First-principles data

Zr5Ta3N11 [Cm] by DFT (r2SCAN) → formation energy -1.6 eV atom⁻¹
Cu16Zn8Ge7SiS32 [P1], spin-paired calculation by r2SCANh → formation energy -0.6 eV atom⁻¹
Ba2Ca(BO3)2 [C2/m] by DFT (r2SCAN) → formation energy -3.1 eV atom⁻¹
Fe9Zn [R-3m] by DFT (r2SCAN) → formation energy 0.0 eV atom⁻¹
Ag2CdSiTe3Se [Cm] by HSE06+D3 → formation energy -0.2 eV atom⁻¹
Zn15Sn8GeSi8As32 [P-4] by r2SCANh → formation energy -0.2 eV atom⁻¹
Ni3Ga2GeSi3 [P3m1] by DFT (r2SCAN) → formation energy -0.3 eV atom⁻¹
NaTaOCl4 [C2] by r2SCAN+rVV10 → formation energy -2.1 eV atom⁻¹
Bi2CuB2O7 [P-421m] by HSE06+D3 → formation energy -1.7 eV atom⁻¹
Ba2Cd2As2S [R-3m] by r2SCAN+rVV10 → formation energy -1.3 eV atom⁻¹
Ba4MnCu4Al [P2/m] by r2SCAN+rVV10 → formation energy -0.1 eV atom⁻¹
La3Ge2 [R-3] by DFT-PBEsol → formation energy -0.7 eV atom⁻¹
Lu5Si4 [Pnma] by DFT (r2SCAN) → formation energy -0.8 eV atom⁻¹
Ni2Co3Te8 [P-3m1] by DFT (r2SCAN) → formation energy -0.2 eV atom⁻¹
TaNbO5 [C2] by DFT (r2SCAN) → formation energy -3.0 eV atom⁻¹
In2Se3 [P21/c] by r2SCAN+rVV10 → formation energy -0.7 eV atom⁻¹ [experiment: In2Se3 (phase not stated): formation enthalpy -345.6 kJ/mol (298 K)]
Sr3VO4N [P21/c] by DFT (r2SCAN) → formation energy -2.7 eV atom⁻¹
Sr39LaCu15HgO64 [Cm] by r2SCAN+U → formation energy -2.3 eV atom⁻¹
TaPt27Au17B6 [P3m1] by DFT (LDA) → formation energy -0.1 eV atom⁻¹
Ti2HgCdB3 [P-3m1] by r2SCAN+rVV10 → formation energy -0.7 eV atom⁻¹
Ag8Hg4Sn3MoTe8Se8 [C2] by r2SCAN+rVV10 → formation energy -0.2 eV atom⁻¹
InO(NO3) [P-1] by rev-vdW-DF2 → formation energy -0.9 eV atom⁻¹
Ba3Pt2ZrO9 [P63/mmc] by DFT (r2SCAN) → formation energy -2.4 eV atom⁻¹
orthorhombic DyAlO3 by DFT (r2SCAN) → formation energy -3.7 eV atom⁻¹ [experiment: formation enthalpy -1794.6 kJ/mol (perovskite, 298 K)]
LiBa2Mg2Al5N8 [P-1] by hybrid DFT (HSE06) → formation energy -1.1 eV atom⁻¹
NaNi17CuIn36Sn5 [P1] by DFT-PBEsol → formation energy -0.2 eV atom⁻¹
Hf3Bi2N2 [R-3m] by r2SCAN+D4 → formation energy -1.1 eV atom⁻¹
Bi2In7Se12 [R-3m] by r2SCAN+rVV10 → formation energy -0.6 eV atom⁻¹
Pd6AuAl [C2/m] by DFT (r2SCAN) → formation energy -0.4 eV atom⁻¹
MgZrCl6 [P-31c] by r2SCAN+rVV10 → formation energy -2.2 eV atom⁻¹
MgTa2N4 [Fd-3m] by HSEsol → formation energy -1.2 eV atom⁻¹
beta-SnB4O7 by hybrid DFT (HSE06) → formation energy -2.3 eV atom⁻¹